{"compound": "non-crystalline Ga-Zn oxide of metal composition Ga:Zn = 2:1", "system": "Ga atom (bonded to 4 O; 3.71 Å from the defect) at interstitial H (charge -1; as a hydroxyl; nearest metals Zn at 2.3 Å, Ga at 2.4 Å, Ga at 2.5 Å, Ga at 2.7 Å and Ga at 2.8 Å)", "method": "r2SCAN", "remark": "not checked against measurements; a learned potential made the glass; metals trap two of the electrons; includes a lasting rearrangement of the glass; without the cell's charged background, about 0.2 eV higher per unit of positive charge; with the core hole its sign may differ", "initial-state gallium 1s core-electron binding energy minus its mean value in the film without defects [eV]": 0.10, "initial-state gallium 1s core-electron binding energy minus that of the same atom without the defect [eV]": 0.03}